Computed values

| Crystal | Space group | Method | Result |
|---|---|---|---|
| La₃YO₆ | Cm, #8 | DFT (r2SCAN) | ρ_calc 6.355 g cm⁻³; avg. NN distance rNN 2.343 Å; length of lattice vector a 13.79 Å; lattice parameter b 3.888 Å; c-axis length 6.684 Å; lattice angle β of the conventional cell 118.7 deg |
| Ga₇NAs₆ | R3, #146 | DFT (r2SCAN) | ρ_calc 5.464 g cm⁻³; avg. NN distance rNN 2.276 Å; length of lattice vector a 10.26 Å; c-axis length 9.520 Å; average distance from the Ga site to its first coordination shell 2.323 Å |